Calculated properties

When NH2NH adsorbed on Ru(10-15) precovered with 1.8 PhEt per nm² (1.69 nm² cell, PhEt: ethylbenzene) is calculated with RPBE//rev-vdW-DF2 (remark: the same calculation in rev-vdW-DF2 missed its lab check on clean surfaces; the clean surface was searched harder than the layer; the clean surface's cell may differ in width), the change in adsorption energy from the clean surface (positive if weaker) is 0.39 eV. When a pair made of a N-for-O substitution and Li in an interstitial position in quartz (SiO2) (P3221, no. 154) (defect charge -1, electron spin 1/2, point symmetry ~C1) is calculated with HSE06 (remark: this charge is never the stable one), the net spin on all the Li atoms is 0.00 electrons, the net spin on all the N atoms is 0.00 electrons, the net spin on all the O atoms is 0.45 electrons and the net spin on all the Si atoms is 0.55 electrons. We ran r²SCAN-D4/SMD//B3LYP-D4 on aqueous-phase Si–N bond cleavage by H2O, assisted by H3PO4, at the Si(NH2)2-NH linkage of the ring Si(NH2)2NH(SiH2NH) (cluster model of silicon nitride) (3 additional explicit water molecules, 1 M etchant, associative mechanism) (remark: this method missed its lab check; in ωB97M-V/SMD it lies below a neighboring minimum, so is no barrier from that side) and found that its Gibbs energy of the second transition state relative to the separated reactants (H transfer, 25 °C) is -24.0 kJ/mol, its Gibbs energy of the fourth transition state relative to the separated reactants (H transfer, 25 °C) is -75.4 kJ/mol and its Gibbs energy of the fifth transition state relative to the separated reactants (H transfer, 25 °C) is -95.0 kJ/mol. We ran r2SCAN on an O atom (bonded to 3 In and 2 Zn; to 2 In and 2 Zn without the defect; 2.57 Å from the defect) at an O vacancy holding one H (charge -1; as H on metal; the missing O was bonded to 1 In and 2 Zn; nearest metals Zn at 1.6 Å, Zn at 1.8 Å, In at 1.8 Å, Zn at 2.8 Å and In at 2.9 Å) in In-Ga-Zn oxide (amorphous, 1:1:4 metal atomic ratio) (remark: not checked against measurements; a learned potential made the glass; metals trap two of the electrons, and in HSE06 such forms are almost never as stable as charge +1; without the cell's charged background, about 0.2 eV higher per unit of positive charge; with the core hole its sign may differ) and found that its initial-state O 1s binding-energy shift (relative to its element's mean in the defect-free film) is -0.27 eV and its initial-state O 1s binding-energy shift (relative to the same atom without the defect) is -0.36 eV. We ran PBE0-D3(BJ)//ωB97X-D3(BJ) on the metathesis reaction Pt(CH3)2(CO)2 + AlH3 → PtH(CH3)(CO)2 + AlH2(CH3) in the gas phase (remark: not checked against measurements) and found that its reaction enthalpy at 298 K is -46.7 kJ/mol. We ran DD-PBE0 on HSE06 geometries on a W-for-Hf substitution in ZrHfO4 (Pc, no. 7) (polar orthorhombic phase, Hf and Zr in alternate (001) planes, charge +1, spin 1/2, about C1 symmetry, nucleus: O with 1 W at 2.06 Å, 2 Zr at 2.17 to 2.32 Å and 1 Hf at 2.28 Å, 2.06 Å from the atom with the most spin) and found that its isotropic ¹⁷O hyperfine coupling a is 0.60 MHz, its axial ¹⁷O hyperfine coupling b (A∥ = a + 2b) is -4.88 MHz, its quadrupole coupling eQVzz/h of ¹⁷O is -2.10 MHz and its net spin on the atom (in its Voronoi cell) is 0.039 electrons. When the transition state in the aqueous cleavage of the Ge-Si bond of GeH2(SiH3)-SiH3 (a cluster model of SiGe) by HF (no further explicit waters, etchant at 1 mol/L, direct path with no adduct; at this point: Ge-F forms, Ge-Si breaks and H transfer) is calculated with ωB97M-V/SMD//B3LYP-D4, the Ge-Si Wiberg bond order (bond to the leaving group) is 0.35, the intrinsic atomic orbital charge on the central Ge is 0.41 e, the intrinsic atomic orbital charge on the leaving Si is 0.65 e and the Ge-F Wiberg bond order (forming bond) is 0.07. We ran r²SCAN+rVV10//rev-vdW-DF2 on CH3CHCH2N(CH3)CH3 on the Ni/Si-terminated NiSi(010) surface (b < a < c setting) (remark: the same calculation in rev-vdW-DF2 missed its lab check) and found that its formation energy (against CH4(g), NH3(g) and H2(g)) is 2.54 eV. When an O atom (bonded to C and Si, and to Ge of the surface) of intact adsorbed Si(OEt)4 on clean Ge(100)-p(2×2) with buckled dimers (areal coverage of 0.78 per square nanometer) is calculated with r²SCAN ΔSCF on r²SCAN+rVV10 geometries (remark: not checked against measurements), the core-level O 1s binding-energy shift (relative to O bonded to C and Si in gaseous Si(OEt)4) is 0.37 eV, the initial-state part of the O 1s shift (relative to O bonded to C and Si in gaseous Si(OEt)4) is 2.59 eV and the final-state (screening) part of the O 1s shift (relative to O bonded to C and Si in gaseous Si(OEt)4) is -2.22 eV. When the recoil ejection of Br from the surface of initially bare amorphous HfO2, then modified (O replaced by 2 Br: 0.8 per nm²) (kick along the outward normal to the Br atom, which has 2 Br-Hf bonds to the surface and lies 0.40 Å below the highest atom, 1.19 nm² cell at 0 K, one trajectory after a recoil of 6.696 eV) is calculated with r²SCAN molecular dynamics (remark: the fragment may still share charge with the slab where its flight was stopped; a learned potential made the glass), the magnetic moment within the Br's atomic spheres (at 116.64 fs) is 0.00 μB and the magnetic moment within the Br's atomic spheres (at 140.64 fs) is 0.18 μB. When C2H6 adsorbed on Al-terminated NiAl(100) is calculated with detailed balance with unit sticking on r²SCAN+rVV10//rev-vdW-DF2 (remark: the same calculation in rev-vdW-DF2 missed its lab check on binding energies), the log10 of the desorption rate constant in s⁻¹ (200 °C) is 11.9, the log10 of the desorption rate constant in s⁻¹ (300 °C) is 12.1 and the log10 of the desorption rate constant in s⁻¹ (400 °C) is 12.1. We ran r²SCAN+rVV10//rev-vdW-DF2 on Si(CH3)(OC(CH3)(CHC(CH3)(O)))* → SiOC(CH3)(CHC(CH3)(O))* + CH3* on Pt(111) (remark: the same calculation in rev-vdW-DF2 missed its lab check; the barrier may be too low, as DFT didn't follow the whole path) and found that its activation barrier from the adsorbed reactant is 1.26 eV.